| crystal | space group | system | functional | result |
|---|---|---|---|---|
| half-Heusler HfNiSi | - | (110) slab, slab thickness = 6.1 Å | PBEsol | surface formation energy 2.54 J m⁻² |
| tetragonal BaPd2NSb | P4mm | - | PBEsol | cell volume per atom 20.6 Å³/atom |
| monoclinic HfZr4TiN6 | Cm | - | r2SCAN | E_form -1.86 eV per atom |
| orthorhombic ordered W0.5Mo0.5Ge0.5Si1.5 | Amm2 | (010) slab, slab thickness = 4.6 Å | PBEsol | WF 4.50 eV |